Simulation summary

GaCu2TiLa [I-4m2, No. 119]; optB86b-vdW; electronic density of states near the Fermi level (within about 0.2 eV): 0.870 states/eV per atom
ordered In0.4Al0.6N [R3m, No. 160], -1% equibiaxial strain in (0001); DFT (r2SCAN); out-of-plane strain ε⊥ for the (0001) orientation: 0.461 %
LiAgNaSb [P6_3mc, No. 186], -1% equibiaxial strain in (0001); DFT (r2SCAN); unit-cell parameter a: 4.760 Å; unit-cell edge length c: 8.819 Å; crystal density: 4.982 g/cm3; mean distance to the closest neighbouring atom: 2.851 Å; shortest bond length from Na to its first coordination sphere: 2.907 Å; longest Na–X distance (X = first-shell neighbor): 3.663 Å
ZnIn2Se4 [P-42m]; DFT (r2SCAN); formation enthalpy: -0.75 eV/atom
Ti2Te [P6_3/mmc, No. 194]; AM05; electronic density of states near the Fermi level (within about 0.2 eV): 0.721 states/eV per atom
GaNa4I2Cl3 [Cm, No. 8]; WC (remark: doubtful: it includes the strain energy of another functional's geometry); alloy formation enthalpy from the C2/m parent compounds Na4GaI5 and Na4GaCl5: 25.47 meV per atom
Zn4CdSe2Te3 [R3m, No. 160], under uniaxial strain of -2% in the [1-100] direction; Stillinger-Weber (force field); atomic volume: 26.8 A^3/atom
VMgI4 [R-3m, No. 166], under uniaxial strain of +3.6% in the [11-20] direction; LDA (VWN); largest atomic spin magnetic moment: 2.704 μ_B